DFT results

r²SCAN with HSE06 band edges predicts that a Pd-for-Ge substitution (Pd(Ge)) in α-quartz germanium(IV) oxide (P3₁21) (under the most favourable growth conditions for the dopant, Δμ_Pd = -0.08 eV and Δμ_Ge = -3.08 eV relative to the elemental phases) (remark: not converged with the cell's size; an unsure finite-size correction; not checked against measurements) has an E_form at the VBM (q = +4) of 0.27 eV and an E_form at the VBM (q = +3) of 0.30 eV.
LAK on r²SCAN geometries predicts that an O atom (bonded to 3 In; 2.81 Å from the defect) at interstitial H (charge +1; as a hydroxyl; nearest metals Ga at 2.5 Å, In at 2.7 Å, In at 2.7 Å, Ga at 2.8 Å and In at 3.1 Å) in amorphous In-Ga oxide (In:Ga = 1:1) (remark: such values missed their lab check; a learned potential made the glass) has a ¹⁷O quadrupole coupling C_Q (eQV_zz/h) of 4.94 MHz.